Computed values

Formula  System  Theory  Remark  IP [eV]
NbLiCl6  free-standing 2D crystal  DFT (r2SCAN)  -  7.86
CaH2O2  free-standing 2D crystal  DFT-PBEsol  -  4.83
AsSbSeTe2  free-standing 2D crystal  DFT-PBE  -  4.95
B2PN  free-standing 2D crystal, strained +1.5% along both in-plane axes  DFT (r2SCAN)  -  5.22
CoCl2  free-standing 2D crystal, strained +2.4% along both in-plane axes  hybrid DFT (HSE06)  -  8.36
SbAsSe2Te  free-standing 2D crystal  DFT-PBEsol  doubtful  4.83
ZrSSe  sheet  DFT (LDA)  doubtful  5.98
PbSe  sheet, +2.4% biaxial strain in its plane  optB88-vdW  -  4.93
CdTeMoO6  free-standing 2D crystal  DFT (r2SCAN)  -  8.33
BiSnSbS4  free-standing 2D crystal  hybrid DFT (HSE06)  doubtful  5.99
BiSbSTe2  sheet  HSEsol  doubtful  6.32
ScGe2SbS5  free-standing 2D crystal  hybrid DFT (HSE06)  doubtful  5.45
SnHf2S5Se  free-standing 2D crystal  WC  doubtful  6.32
Bi2S3  free-standing 2D crystal  DFT (LDA)  -  6.50
Ga2SeS  free-standing 2D crystal  hybrid DFT (HSE06)  doubtful  6.46
CdSnSe2  free-standing 2D crystal, at the lattice parameters of SnGeSe2  hybrid DFT (HSE06)  doubtful: the step to a band edge, which was taken from another method's bands, may not hold here  4.29
ZrTe2  free-standing 2D crystal, strained +6% along both in-plane axes  DFT-PBEsol  -  4.98
Pt4SnSe10  free-standing 2D crystal  DFT-PBEsol  -  5.41
Mo2SSe3  free-standing 2D crystal, uniaxially strained by +1.6% along a shortest lattice vector  DFT-PBEsol  doubtful  5.36
GaTe  sheet  rSCAN  -  5.54
MoTe2  free-standing 2D crystal, strained +1.5% along both in-plane axes  hybrid DFT (HSE06)  -  5.30
BiInSTe2  free-standing 2D crystal  HSEsol  doubtful  5.90
BiSbSeTe2  free-standing 2D crystal  RPBE+D3  doubtful  5.09
Mo2W2S7Se  free-standing 2D crystal, strained +1% along both in-plane axes  DFT-PBE  doubtful  5.60